Br3Li6N in P21/c; r2SCAN; mean Bader charge (Li): 0.89 e; mean Bader charge (N): -2.48 e; mean Bader charge (Br): -0.95 e
GdPS3Se in P-1; r2SCAN+rVV10; energy of formation: -1.14 eV per atom
Nb2VC2 in C2/m; r2SCAN; states at the Fermi level: 0.41 per eV per atom
Cs2PdSe8 in I41/acd; r2SCAN+rVV10; volume: 32.8 Å³ per atom